Calculations on the aqueous cleavage of the Si-F bond of Si(SiH3)3-F (a cluster model of silicon after a halogen's etch) by acid hydrolysis with H3O⁺ (6 further explicit waters, etchant at 1 mol/L, direct path with no adduct) with r²SCAN-D4/SMD//B3LYP-D4 (remark: this method missed its lab check; probably too high, as the hydronium must stay beside the bond) yield a largest free energy barrier at 25 °C measured from the reactants or any preceding minimum of 58.7 kJ/mol and a log10 of the reaction rate per bond in 1/s from the Eyring equation at 25 °C with 1 M etchant of 2.5.
Calculations on the scandium–yttrium complex (Sc_Hf–Y_Hf) in hafnium zirconate (Pc, #7) (ordered phase of the alloy, minimum-energy defect configuration at each q) with HSE06 hybrid DFT (remark: the pair may not be bound; its two charges lie on unlike sites or axes; not checked against measurements) yield a Fermi level above EV at which the stable charge state changes between 0 and -2, for a hydrostatic volume change of -1.5% of 0.978 eV, a Fermi level above EV at which the stable charge state changes between 0 and -2, for a hydrostatic volume change of +1.5% of 1.055 eV, an ε(0/-2) − E_VBM at -2% biaxial (001) strain of 0.982 eV, an ε(0/-2) − E_VBM at +2% biaxial (001) strain of 1.063 eV, a CTL (0/-2) referenced to the valence band edge at -1% strain, uniaxial loading along [100] of 1.006 eV and a CTL (0/-2) referenced to the valence band edge at +1% strain, uniaxial loading along [100] of 1.024 eV.
Calculations on an O atom (bonded to 1 Ga and 3 Zn; 2.77 Å from the defect) at an O vacancy (charge 0; the missing O was bonded to 5 Zn; nearest metals Zn at 1.9 Å, Zn at 2.0 Å, Zn at 2.1 Å, Zn at 2.4 Å and Zn at 2.6 Å) in a-Ga-Zn-O (cation ratio Ga:Zn = 1:5) with LAK on r²SCAN geometries (remark: such values missed their lab check; a learned potential made the glass) yield a ¹⁷O quadrupole coupling C_Q (eQV_zz/h) of -3.29 MHz.
Calculations on the polar Pca2₁ phase of ZrO₂ with 6.25 cat.% Sr and 6.25 cat.% Mo (fully relaxed at zero stress, one Zr₂₈Sr₂Mo₂O₆₄ special quasirandom structure, uniform switching path that exchanges the polar and spacer layers) with r²SCAN+rVV10 yield an average displacement of the anions with respect to the cations of 0.551 Å and an effective charge per anion over the polarisation reversal path of -1.99 e.